DFT results

HSE06 on r2SCAN geometries predicts that an O atom (bonded to 3 Ga at 1.90 to 1.98 Å) in amorphous InGaZnO4 (cooled at 3 K/ps) (defect-free, quenched sample 3) (remark: such values missed their lab check; a learned potential made the glass) has a quadrupole coupling C_Q of ¹⁷O of 3.55 MHz.